Computed values

1. Y2NiN (Cmcm): r²SCAN ΔE$_f$ -1.09 eV per atom
2. orthorhombic lutetium molybdate (100): r²SCAN ionization energy 8.30 eV
3. Cu2MgSiSe3S (Pmn21): a search for surface states (r2SCAN+rVV10) calculated surface E$_g$ with a semi-local functional 1.63 eV
4. double perovskite LiLa$_2$RuO$_6$ (011): r²SCAN ionization energy 4.43 eV
5. orthorhombic Mg$_2$HfSn$_2$Se$_8$ (P2$_1$2$_1$2$_1$): HSE calculated band gap 1.47 eV
6. Cu17AlP9 (Pmm2), (010) surface: r²SCAN H$_2$O adsorption energy using the regularized-restored SCAN (r²SCAN) functional -0.57 eV, NH$_3$ adsorption energy using the regularized-restored SCAN (r²SCAN) functional -0.96 eV, ΔE$_{ad}$(H$_2$O) − ΔE$_{ad}$(NH$_3$) from DFT with r²SCAN 0.39 eV
7. tetragonal KCaSb (P4/nmm): HSE calculated band gap 2.20 eV
8. HgGe20Sb3I3 (Pm-3n): r2SCAN+rVV10 G 48 GPa, E-modulus 116 GPa
9. tetragonal Al$_2$VO$_4$ (P4$_1$22), neutral missing vanadium atom: r²SCAN M$_{tot}$(with vacancy) − M$_{tot}$(pristine) 1.55 μB
10. Sn5O6 (P21/c): r²SCAN r2SCAN electronic dielectric constant 6.03
11. tetragonal Cr$_5$B$_3$ (I4/mcm): r²SCAN bulk elastic modulus 311 GPa
12. Y3MgONSe3 (P21/m): HSE calculated band gap 1.60 eV
13. orthorhombic Y$_7$Ga$_{16}$Sb (111) (Amm2), another cut of the same face: r²SCAN surface formation energy 0.95 J m⁻²
14. In2Ga7Te9 (C2/m): HSE calculated E$_g$^dir 1.91 eV
15. X2-yttrium orthosilicate, carriers: electrons: HSE06 with spin-orbit coupling where it matters, over all directions electron effective mass 0.58 m₀
16. monoclinic tantalum oxide dichloride (C2/m): r2SCAN+rVV10 cell volume per atom 19.9 Å^3/atom
17. monoclinic Cu$_2$NS$_4$ (C2/m): r2SCAN+rVV10 exfoliation energy 8.0 meV/Å^2
18. tetragonal Th$_3$SnO$_7$ (P4/nmm): r²SCAN ΔE$_f$ -3.66 eV per atom
19. monoclinic Cu$_2$ZnGeTeS$_3$ (010) (Cm): the study of adsorption in HSE06+D4 (starting from r2SCAN's structures) (remark: at this coverage) E$_{ads}$(H) from HSE06+D4 0.80 eV
20. Li2O (Fm-3m), gap: HSE06, wavelength: 589, thickness: 500: r2SCAN with independent particles and HSE06's gap, at 589 nm index of refraction at λ = 589 nm (if hν is below the direct bandgap) 1.63, double refraction at 589 nm (if that is longer than the direct-gap wavelength) 0.000
21. hexagonal CsHfReN$_4$ (10$\bar{1}$0) (P6$_3$): r2SCAN+rVV10 surface formation energy 1.21 J m⁻²
22. cubic Y$_4$C$_3$ (I$\bar{4}$3d): r²SCAN G 28 GPa, E-modulus 76 GPa
23. tetragonal CaY$_4$Pt$_3$ (I4/mcm): r²SCAN ΔE$_f$ -1.02 eV per atom
24. trigonal Ti$_9$C$_6$Bi$_2$ (P$\bar{3}$1m): r²SCAN cell volume per atom 14.1 Å^3/atom
25. rhombohedral titanium monoxide (R$\bar{3}$), He interstitial defect: r²SCAN He–host binding energy for a single guest atom -0.82 eV, ΔV$_{rel}$(He_i) 3.2 Å3, He-induced change in net cell magnetic moment (one atom added) 0.00 μB
26. monoclinic TaNbO$_5$ (P2$_1$/m): r²SCAN cell volume per atom 13.9 Å^3/atom
27. cubic Ni$_3$ZnN (100) (Pm$\bar{3}$m), slab: large: the study of adsorption in BEEF-vdW (on RPBE's structures) σ$_{BEEF}$-vdW(ΔE$_{ads}$(H)) 0.23 eV
28. hexagonal tantalum hemicarbide (P6$_3$mc): GGA-PBEsol crystal density 15.14 g/cm³, energy relative to competing phases 69 meV/atom, density of states at the Fermi energy 0.34 per eV per atom; vs measured: Ta2C (phase not stated): density = 15.1 g/cm³ (298 K, specific gravity relative to water)
29. monoclinic Ba$_5$(BO$_3$)$_3$Br (P2$_1$): HSE calculated band gap 5.19 eV
30. monoclinic aluminum tantalate (C2/m): r2SCANh calculated E$_g$^dir 5.90 eV, crystal density 6.45 g/cm³, energy relative to competing phases 9 meV/atom; vs measured: AlTaO4 (alumotantite, Pbcn): density = 7.47 g/cm³
31. hexagonal Ta$_7$Rh$_{21}$Pt$_{12}$ (P$\bar{6}$m2): GGA-PBEsol cell volume per atom 14.5 Å^3/atom
32. LiNi2Si (Fm-3m): r²SCAN crystal density 6.13 g/cm³, E$_{coh}$ per atom 4.37 eV per atom, density of states at the Fermi energy 0.541 per eV per atom